DFT results

ErRu2Si2 (001) surface (I4/mmm, No. 139) | r2SCAN meta-GGA | electron work function 2.6 eV